Cs4Mg2Cd2SbAs3 in Fmm2; PBEsol; volume: 31.6 Å³ per atom
RhPt2Ge4 in C2/m, (010) surface, 5.0 Å film; SevenNet-0 (machine-learned potential); surface energy: 0.90 J/m²
Co₅FeMn₂B₄ in Cm, neutral Mn antisite on the Co site (Mn_Co) (site 4 of 5), 36-atom cell; r2SCAN; density of states within about 0.4 eV of the Fermi level: 0.524 states/eV per atom; spin polarisation near the Fermi level: -35.03 %; net spin moment of the cell: 47.08 μB; largest spin moment on one atom: 3.023 μB
AlSc₃O₆ in R3̄, Br substituting for O (Br_O) (site 2 of 2), 1 in 24; HSE06; lattice constant a: 8.767 Å; lattice constant c: 10.21 Å; mean distance from the doped site to its 4 nearest neighbours: 2.590 Å; change in volume per atom: 3.176 %
Ta₄SbS₇ in P6̄m2, middle pair; HSE03+SOC (remark: doubtful: it includes the strain energy of another functional's geometry); interaction energy of the pair (negative for attraction): 0.069 eV
NbCu2 in P6/mmm, (10-11) surface, 10.5 Å film; r2SCAN; work function: 4.36 eV
InCdLiSe₃ (010) in Cm, 6.3 Å film; r2SCAN+SOC (remark: doubtful: it includes the strain energy of another functional's geometry); surface energy: 0.43 J/m²
Ca₁₁Sr in P4/mmm, Y substituting for Ca (Y_Ca) (site 3 of 5), 1 in 22; mBEEF (remark: doubtful: it includes the strain energy of another functional's geometry); substitution energy: 0.43 eV
ZnCdGeO₄ in Cm; HSE06; calculated widest gap near the Fermi level: 2.214 eV; calculated gap between filled and empty levels: 2.214 eV
Ir₄TiSc₃ (110) in P4/mmm, 6.6 Å film; HISS; calculated band gap: 0.00 eV
α-PbO2-type germanium dioxide in Pbcn; r2SCAN; formation energy: -1.83 eV per atom [measured: GeO2 (phase not stated): formation enthalpy = -138.7 kcal/mol (crystalline)]
Bi₂Sb₂Se₃Te₃ in P2/m, 2D form, 2 layers; SG4; ionization potential: 5.03 eV
LaN₂ (110) in Fm3̄m, 8.1 Å film; LDA; density of states within about 0.2 eV of the Fermi level: 0.654 states/eV per atom
HfNbWC3 in P3m1; r2SCAN; density of states within about 0.4 eV of the Fermi level: 0.332 states/eV per atom
Al₆Cu₂Ni₃Co in P4mm, Hg substituting for Al (Hg_Al) (site 2 of 6), 16.7% Hg; HSE06; density of states within about 0.4 eV of the Fermi level: 0.217 states/eV per atom; spin polarisation near the Fermi level: -5.10 %; net spin moment of the cell: 1.499 μB; largest spin moment on one atom: 1.318 μB
Sn3Se4 in C2/m, (001) surface, 6.2 Å film; PBEsol; electron affinity: 4.09 eV